According to LAK with a full core hole on r2SCAN geometries, an O atom (neighbours Ga at 1.86 Å (which has 4 O), Ga at 1.88 Å (4 O), In at 2.16 Å (5 O)) in amorphous InGaZnO4 of low density (4.75 g/cm³) (defect-free, quenched sample 2, 1 eV broadening, energy scale calibrated to ZnO's measured peak) (remark: such values missed their lab check; a learned potential made the glass) has an oxygen K-edge XAS onset (0.25 Mb cross-section threshold) of 532.59 eV, an O K-edge XAS centroid (528–548 eV) of 538.40 eV, a 1st peak energy in O K-XANES (of 2 peaks) of 534.8 eV and an E$_{peak}$ (O K-edge XAS, 2nd of 2 peaks) of 538.8 eV.